DFT results

OFR2 gives MoRh3Zn2 in P4/mmm (remark: doubtful: it includes the strain energy of another functional's geometry) an energy of formation of -0.32 eV per atom. DFT (PBEsol) predicts that ordered Hf0.5Zr0.5Si2C3 in Cm has a mean electron mass of 0.31 electron masses. DFT (PBEsol) gives SrNi2Si2N in I4/mmm a volume of 14.3 Å³ per atom. r2SCAN+rVV10 gives Mg5TaO6 in C2/m (remark: doubtful: a missing or small moment may come from starting with too little spin, or none) a density of states within about 0.4 eV of the Fermi level of 0.408 states/eV per atom. PET-OMat-S (machine-learned potential) predicts that Li2NaInCl6 in R3 (-0.8% biaxial strain in the (10-10) plane) has a volume of 22.7 Å³ per atom. r2SCAN+D3(BJ) gives HfV3S3Se5 in P3m1 (lattice parameters set to HfSn3S3Se5 values) (remark: without LO-TO splitting) a top optical phonon of 299 cm⁻¹. BEEF-vdW gives Rb3PSe4 in I-43m an energy of formation of -0.88 eV per atom. r2SCAN+rVV10+SOC predicts that CaPdAl6 in P4/mmm has an energy of formation of -0.40 eV per atom. hybrid DFT (HSE06) gives LiAgGa2Te4 in I-4 (+3.6% uniaxial strain parallel to [110]) a calculated smallest direct gap of 1.847 eV, an energy relative to the unstrained cell of 4.760 meV/atom and a uniaxial stress, positive in tension of 1.369 GPa. PBE0 predicts that PdNiF6 in R-3 has a largest spin moment on one atom of 1.792 μB. optB86b-vdW predicts that HfZrZnAg in P4mm (lattice parameters set to HfZrAuAg values) has a density of states within about 0.2 eV of the Fermi level of 0.399 states/eV per atom and a mean Fermi velocity of 4.822 10⁵ m/s. DFT (PBEsol) gives ordered BeZn1.5Cd0.5Se2Te in P1 (remark: doubtful) a hole mass (harmonic mean over directions) of 0.267 m_e. DFT (PBEsol) gives Cs2AuH5 in I4mm a static permittivity of 6.4. PBEsol+D3(BJ) gives Ag2GeS2Te in Cmc21 ([010]–[001] shear strain: +3%) an energy relative to the unstrained cell of 0.895 meV/atom and a shear stress of 0.397 GPa. DFT (PBEsol) predicts that V6RhGa in Pm-3 has a volume of 13.1 Å³ per atom. rVV10 gives SnWS2Se2 in P-6m2 a volume of 22.2 Å³ per atom.